Computed values

1. Si-I, tellurium–antimony complex (Te_Si–Sb_Si), charge 0, spin 1/2, about C3v symmetry, nucleus: Sb with 3 Si at 2.54 Å and 1 Te at 3.25 Å, part of the defect, 4.05 Å from the atom with the most spin: HSE06 hybrid DFT (remark: the cell is far too small for this state) e²qQ/h for ¹²¹Sb 218 MHz, asymmetry of the EFG tensor 0.00, atomic spin population (Voronoi partitioning) 0.009 electrons, PAW-sphere p spin population of the atom 0.001 electrons, d-projected spin magnetization within the atom's PAW sphere 0.001 electrons